Calculated properties

When Cu6ZnO8 (Fm-3m) is calculated with DFT (r2SCAN), the average net Bader charge per Cu atom is 1.15 e, the average net Bader charge per Zn atom is 1.41 e and the average net Bader charge per O atom is -1.04 e. When tetragonal B$_{2}$Mo$_{3}$ (#127) is calculated with DFT (r2SCAN), the average net Bader charge per Mo atom is 0.62 e and the average net Bader charge per B atom is -0.93 e. We ran DFT (r2SCAN) on monoclinic C$_{4}$Sc$_{2}$Zr$_{3}$ (#12) and found that its average net Bader charge per Sc atom is 1.60 e, its average net Bader charge per Zr atom is 1.79 e and its average net Bader charge per C atom is -2.14 e. We ran DFT (r2SCAN) on Cu5Sn (C2/m) and found that its average net Bader charge per Cu atom is -0.05 e and its average net Bader charge per Sn atom is 0.26 e. We ran DFT (r2SCAN) on SrAu10Ga2 (Fmmm) and found that its average net Bader charge per Sr atom is 1.50 e, its average net Bader charge per Au atom is -0.29 e and its average net Bader charge per Ga atom is 0.72 e. We ran DFT (r2SCAN) on hexagonal RhSnYb (#189) and found that its average net Bader charge per Yb atom is 1.39 e, its average net Bader charge per Rh atom is -1.31 e and its average net Bader charge per Sn atom is -0.08 e. When triclinic ZnInF$_{5}$·7H$_{2}$O (#2) is calculated with r²SCAN+rVV10, the average net Bader charge per Zn atom is 1.46 e, the average net Bader charge per In atom is 2.18 e, the average net Bader charge per O atom is -1.27 e, the average net Bader charge per H atom is 0.65 e and the average net Bader charge per F atom is -0.78 e. When monoclinic Bi$_{2}$Pd$_{8}$Si (#12) is calculated with DFT (r2SCAN), the average net Bader charge per Pd atom is -0.29 e, the average net Bader charge per Si atom is 1.19 e and the average net Bader charge per Bi atom is 0.56 e. When CoVS2 (Pnma) is calculated with DFT (r2SCAN), the average net Bader charge per Co atom is 0.51 e, the average net Bader charge per V atom is 1.38 e and the average net Bader charge per S atom is -0.94 e. When hexagonal AuMnZn (#189) is calculated with DFT (r2SCAN), the average net Bader charge per Mn atom is 0.86 e, the average net Bader charge per Au atom is -1.11 e and the average net Bader charge per Zn atom is 0.25 e. We ran r²SCAN+rVV10 on orthorhombic As$_{2}$K$_{2}$Si (#72) and found that its average net Bader charge per K atom is 0.78 e, its average net Bader charge per Si atom is 1.12 e and its average net Bader charge per As atom is -1.34 e. We ran DFT (r2SCAN) on orthorhombic O$_{2}$Ru (#60) and found that its average net Bader charge per Ru atom is 1.87 e and its average net Bader charge per O atom is -0.93 e. When trigonal OS$_{2}$Sr$_{3}$ (#164) is calculated with DFT (r2SCAN), the average net Bader charge per Sr atom is 1.52 e, the average net Bader charge per O atom is -1.55 e and the average net Bader charge per S atom is -1.51 e. When orthorhombic CrCsI$_{3}$ (#60) is calculated with r²SCAN+U+rVV10, the average net Bader charge per Cs atom is 0.84 e, the average net Bader charge per Cr atom is 1.12 e and the average net Bader charge per I atom is -0.65 e. We ran DFT (r2SCAN) on TiPt2Cu2 (C2/m) and found that its average net Bader charge per Ti atom is 1.60 e, its average net Bader charge per Pt atom is -0.87 e and its average net Bader charge per Cu atom is 0.06 e. We ran DFT (r2SCAN) on Pb(SeO3)2 (P21/c) and found that its average net Bader charge per Pb atom is 2.25 e, its average net Bader charge per Se atom is 2.13 e and its average net Bader charge per O atom is -1.08 e.